Simulation summary

| Compound | Symmetry | System | Functional | Remark | Result |
|---|---|---|---|---|---|
| TiTaWCo₉ | P3m1, trigonal | -2.4% uniaxial strain parallel to [0001] | PET-OMat-S (machine-learned potential) | - | energy relative to the unstrained cell 8.656 meV/atom; uniaxial stress, positive in tension -10.07 GPa |
| BaCaTi₂O₆ | P4/mmm, tetragonal | (110) in-plane biaxial strain of -2.4% | DFT-PBE | - | energy relative to the unstrained cell 16.91 meV/atom; mean in-plane stress, positive in tension -9.357 GPa |
| Hf₂ZrTiO₈ | I4̄, tetragonal | (100)-plane biaxial strain: +2.4%, cell clamped out of plane | DFT-PBEsol | doubtful | energy relative to the unstrained cell 16.16 meV/atom |
| ilmenite-type LiNbO3 | R-3 | -1.2% biaxial strain in the (10-10) plane | DFT-PBEsol | - | energy relative to the unstrained cell 1.884 meV/atom; mean in-plane stress, positive in tension -1.923 GPa |
| CdZn2S3 | I-4m2 | +2% biaxial strain in the (001) plane, other dimensions held | PBE+D3(BJ) | - | energy relative to the unstrained cell 7.583 meV/atom; mean in-plane stress, positive in tension 2.704 GPa |
| gamma-germanium nitride | Fd3̄m, cubic | (001) in-plane biaxial strain of +1.5% | PBE+D3(BJ) | - | energy relative to the unstrained cell 5.271 meV/atom; mean in-plane stress, positive in tension 5.480 GPa |
| Na₂H₃CO₄F | P2₁/m, monoclinic | (010) in-plane biaxial strain of -2% | SevenNet-0 (machine-learned potential) | - | energy relative to the unstrained cell 2.601 meV/atom; mean in-plane stress, positive in tension -2.113 GPa |
| tantala | Cmmm, orthorhombic | (001) in-plane biaxial strain of -1.2% | PET-MAD-S 1.6 (machine-learned potential) | - | energy relative to the unstrained cell 7.129 meV/atom; mean in-plane stress, positive in tension -7.105 GPa |
| anti-CdI2-type dititanium oxide | - | (0001) in-plane biaxial strain of -3% | PET-OMAD-S (machine-learned potential) | - | energy relative to the unstrained cell 21.24 meV/atom; mean in-plane stress, positive in tension -9.652 GPa |
| NaHZnSiO₄ | P2₁2₁2₁, orthorhombic | (100) in-plane biaxial strain of +2.25% | DFT-PBEsol | - | energy relative to the unstrained cell 4.643 meV/atom; mean in-plane stress, positive in tension 3.109 GPa |
| Ti₈Al₄CN₃ | P3̄m1, trigonal | (0001) in-plane biaxial strain of -1% | CHGNet 0.3.0 (machine-learned potential) | - | energy relative to the unstrained cell 1.401 meV/atom; mean in-plane stress, positive in tension -1.953 GPa |
| Hf₂ZrNbO₈ | Pmm2, orthorhombic | (001) in-plane biaxial strain of -0.75% | SevenNet-l3i5 (machine-learned potential) | - | energy relative to the unstrained cell 2.129 meV/atom; mean in-plane stress, positive in tension -3.982 GPa |
| Sr2NiMoO6 | Fm-3m | +1.5% shear strain between [001] and [110] | PET-OMat-S (machine-learned potential) | - | energy relative to the unstrained cell -5.980 meV/atom; shear stress 1.200 GPa |
| BeHgZn₂Te₄ | C2, monoclinic | (001) in-plane biaxial strain of +1.6% | SevenNet-0 (machine-learned potential) | - | energy relative to the unstrained cell 3.165 meV/atom; mean in-plane stress, positive in tension 1.084 GPa |
| ordered MoS₁.₅Te₀.₅ | P3m1, trigonal | (0001) in-plane biaxial strain of -4.5% | PBE+D3(BJ) | - | energy relative to the unstrained cell 66.78 meV/atom; mean in-plane stress, positive in tension -13.55 GPa |
| AlBAs₂ | R3m, rhombohedral | +3% uniaxial strain parallel to [0001] | DFT (LDA) | - | energy relative to the unstrained cell 10.53 meV/atom; uniaxial stress, positive in tension 6.248 GPa |
| Cd₂Zn₂S₃Se | P3m1, trigonal | (0001) in-plane biaxial strain of +1.5% | Stillinger-Weber (force field) | - | energy relative to the unstrained cell 4.476 meV/atom; mean in-plane stress, positive in tension 2.052 GPa |
| Na₃LiZn₂S₄ | Imm2, orthorhombic | +1.6% uniaxial strain parallel to [100] | MACE-MPA-0 (machine-learned potential) | - | energy relative to the unstrained cell 1.178 meV/atom; uniaxial stress, positive in tension 1.104 GPa |
| HgZn₃S₃Te | Cm, monoclinic | +0.75% uniaxial strain parallel to [001] | MACE-MPA-0 (machine-learned potential) | - | energy relative to the unstrained cell 0.197 meV/atom; uniaxial stress, positive in tension 0.352 GPa |
| SnGe5 | C2/m | +0.5% biaxial strain in the (001) plane | GFN1-xTB (tight binding) | - | energy relative to the unstrained cell 0.450 meV/atom; mean in-plane stress, positive in tension 0.544 GPa |
| WMo₂S₄TeSe | - | isolated sheet, in-plane εxx = εyy = -1.5% | PET-OMAD-S (machine-learned potential) | - | energy relative to the unstrained cell 6.352 meV/atom; mean in-plane stress, positive in tension -2.355 N/m |
| ordered Hf₀.₅Ti₀.₅O₂ | P4̄2₁m, tetragonal | +4.5% shear, axes [100] and [001] | SevenNet-l3i5 (machine-learned potential) | - | energy relative to the unstrained cell 7.157 meV/atom; shear stress 4.367 GPa |
| ordered Hf₀.₅Ti₀.₅Se₂ | Cmmm, orthorhombic | +4.5% uniaxial deformation along [100], cell otherwise fixed | DFT-r2SCAN | - | energy relative to the unstrained cell 22.01 meV/atom; uniaxial stress, positive in tension 6.098 GPa |
| BiSbSe₂Te | R3m, rhombohedral | (0001)-plane biaxial strain: +2.4%, cell clamped out of plane | DFT (LDA) | - | energy relative to the unstrained cell 11.50 meV/atom; mean in-plane stress, positive in tension 2.587 GPa |